First-principles data

TM gives Al₄Cu₅Pt in P3m1 (biaxially strained by -3.6% in the (0001) plane, cell otherwise fixed) a density of states within about 0.2 eV of the Fermi energy of 0.293 states/eV per atom.
rev-vdW-DF2 predicts that SnTiTe4 in P2/m has a density of states within about 0.2 eV of the Fermi energy of 0.572 states/eV per atom.
LAK gives WCo2Zn in P4/mmm (-0.8% biaxial strain in the (001) plane) a density of states within about 0.2 eV of the Fermi energy of 0.582 states/eV per atom and an average electron speed at the Fermi level of 4.857 10⁵ m/s.
PBEsol gives Fe₂Sr₂CP₂ in C2/m a density of states within about 0.2 eV of the Fermi energy of 0.568 states/eV per atom.
r2SCAN predicts that RuOsZr₈ in P1̄ (under uniaxial strain of +1.6% in the [001] direction) has a density of states within about 0.2 eV of the Fermi energy of 1.080 states/eV per atom, a ΔE vs. the undeformed cell of 2.888 meV per atom and a tension-positive uniaxial stress of 2.482 GPa.
PBEsol predicts that Ni₆GaSi in P4/mmm has a density of states within about 0.2 eV of the Fermi energy of 0.955 states/eV per atom, a spin polarisation in the vicinity of the Fermi level of -21.96 % and a maximum local spin moment of 0.140 μ_B.
OFR2 gives IrPd₆Fe in P4/mmm a density of states within about 0.2 eV of the Fermi energy of 1.229 states/eV per atom, a spin polarisation in the vicinity of the Fermi level of -5.39 % and a maximum local spin moment of 3.292 μ_B.
LDA gives Ag₈Ta in I4/mmm a density of states within about 0.2 eV of the Fermi energy of 0.603 states/eV per atom.
r2SCAN predicts that Hf2Ga3 in Cmcm has a density of states within about 0.2 eV of the Fermi energy of 0.322 states/eV per atom.
r2SCAN predicts that GaInNb₆ in Pm3̄ (under uniaxial strain of +2.4% in the [111] direction) (remark: doubtful: the cells may differ in a second way, such as a distortion that only some of them made, so their differences needn't come from the stated change) has a density of states within about 0.2 eV of the Fermi energy of 1.261 states/eV per atom and a ΔE vs. the undeformed cell of 0.518 meV per atom.
LDA predicts that ReSSe in Cm has a density of states within about 0.2 eV of the Fermi energy of 0.398 states/eV per atom.
PBEsol predicts that La6FeCoSn2 in I4mm (-1% uniaxial strain along [100]) has a density of states within about 0.2 eV of the Fermi energy of 0.678 states/eV per atom, a ΔE vs. the undeformed cell of 0.770 meV per atom and a tension-positive uniaxial stress of -0.839 GPa.
HISS predicts that ZnDySi in P6̄m2 has a density of states within about 0.2 eV of the Fermi energy of 0.305 states/eV per atom, a spin polarisation in the vicinity of the Fermi level of -0.98 % and a maximum local spin moment of 5.103 μ_B.
r2SCAN predicts that CaCo2Sn2 in I4/mmm has a density of states within about 0.2 eV of the Fermi energy of 0.476 states/eV per atom.
HSEsol predicts that Al₂Ta₅W in P4̄m2 has a density of states within about 0.2 eV of the Fermi energy of 1.097 states/eV per atom.
rev-vdW-DF2 gives VZrHfSe₆ in P312 a density of states within about 0.2 eV of the Fermi energy of 0.517 states/eV per atom, a spin polarisation in the vicinity of the Fermi level of 81.28 % and a maximum local spin moment of 1.268 μ_B.
LDA gives NbCo2Al3 in P4/mmm a density of states within about 0.2 eV of the Fermi energy of 0.555 states/eV per atom.
MVS predicts that In₂Co₂Pd₃ in C2/m (biaxially strained by +3% in the (100) plane, cell otherwise fixed) (remark: doubtful: the average over energy may be far from the value at the Fermi level itself, and can even change the other way) has a density of states within about 0.2 eV of the Fermi energy of 0.781 states/eV per atom.
PBEsol+SOC gives Cr₃WTi₂ in P4/mmm a density of states within about 0.2 eV of the Fermi energy of 1.207 states/eV per atom, a maximum local spin moment of 1.409 μ_B and a max. abs. orbital moment on a single atom of 0.013 μ_B.
LDA gives CuNiPTe₂ in Cmc2₁ a density of states within about 0.2 eV of the Fermi energy of 0.482 states/eV per atom.
HSE06 gives CdCuGe₂As₄ in I4̄ (biaxially strained by +2.4% in the (001) plane, cell otherwise fixed) (remark: doubtful: the average over energy may be far from the value at the Fermi level itself, and can even change the other way) a density of states within about 0.2 eV of the Fermi energy of 0.433 states/eV per atom.
PBEsol predicts that Ga2B2NP3 in P3m1 has a density of states within about 0.2 eV of the Fermi energy of 0.177 states/eV per atom.
BLYP gives B2 RuHf (under uniaxial strain of +3% in the [111] direction) a density of states within about 0.2 eV of the Fermi energy of 0.281 states/eV per atom, an average electron speed at the Fermi level of 5.916 10⁵ m/s, a ΔE vs. the undeformed cell of 7.699 meV per atom and a tension-positive uniaxial stress of 4.478 GPa.
PBEsol predicts that Ni₂CoTa in Amm2 (biaxially strained by +3% in the (001) plane, cell otherwise fixed) has a density of states within about 0.2 eV of the Fermi energy of 0.457 states/eV per atom, a ΔE vs. the undeformed cell of 35.65 meV per atom and an average in-plane stress (tensile positive) of 15.23 GPa.